First-principles data

- Ag$_{2}$HgBr$_{2}$I$_{2}$ (space group No. 1), under biaxial strain of +1.5% in the (010) plane, other dimensions fixed: DFT (r2SCAN) (remark: without LO-TO splitting) highest optical phonon frequency at Γ 139 cm^-1
- Mn$_{2}$Sn (space group No. 139): DFT (r2SCAN) (remark: doubtful) c$_{44}$ 69.61 GPa, Poisson's ratio (Voigt–Reuss–Hill average) 0.348
- In$_{3}$Al$_{2}$P$_{4}$Bi (space group No. 160): PET-MAD-S 1.6 (machine-learned potential) cell volume per atom 25.8 Å³ per atom
- Rb$_{2}$LaYTe$_{4}$ (space group No. 10): DFT (r2SCAN) mean separation ⟨d⟩ between rubidium and its 6 closest neighbors 3.675 Å
- In$_{3}$GaB$_{2}$Sb$_{6}$ (space group No. 156): DFT (PBEsol) lowest optical phonon frequency at Γ (imaginary shown as negative) 23.06 cm^-1
- ScTiMn$_{4}$ (space group No. 216), -3% biaxial strain parallel to (111): PBEsol+SOC net magnetic moment μ 0.24 Bohr magnetons per atom
- BaZrN$_{2}$ (space group No. 129): DFT (PBEsol) lowest optical phonon frequency at Γ (imaginary shown as negative) 73.72 cm^-1
- ScZrSnC (space group No. 187): r2SCAN+SOC cell volume per atom 18.1 Å³ per atom
- Pb$_{2}$CdI$_{6}$ (space group No. 162), -0.75% biaxial strain parallel to (0001): HSE06+D3 calculated minimum direct band gap 3.352 eV, strain energy 0.122 meV atom⁻¹, mean biaxial stress (tension positive) -0.274 GPa
- GaAl$_{2}$PAs$_{2}$ (space group No. 44): DFT (r2SCAN) cell volume per atom 22.0 Å³ per atom
- 2H-zinc selenide, -4.5% biaxial strain parallel to (10$\bar{1}$0): DFT (r2SCAN) lowest optical phonon frequency at Γ (imaginary shown as negative) 45.57 cm^-1, average ε$_{∞}$ 6.335, long-wavelength refractive index n$_{∞}$ averaged over polarisation directions 2.517; vs experiment: unstrained ZnSe (F-43m): electronic permittivity 5.8, refractive index 2.4 (at 2500 nm)
- Nb3Mo3Al2C4 (space group P3m1): DFT (PBEsol) D$_{calc}$ 7.271 g/cm^3, mean nearest-neighbor separation 2.255 Å, unit cell dimension a 3.058 Å, lattice constant c 18.85 Å, average distance from the Nb site to its 3 nearest neighbors 2.143 Å